Computed values

optB88-vdW//rev-vdW-DF2 run on surface reaction MoCl₅(ads) + H(ads) → MoCl₄(ads) + HCl(ads) on Mo(321) (remark: this method puts whole depositions too far uphill) finished: reaction energy (each species adsorbed separately) = 1.57 eV
r2SCAN+rVV10//rev-vdW-DF2 run on decomposition of surface-bound CH₃NH₂ to surface-bound CH₂NH₂ and hydrogen adatom on Ru(10-15) (remark: not checked against measurements) finished: reaction energy (each species adsorbed separately) = -0.51 eV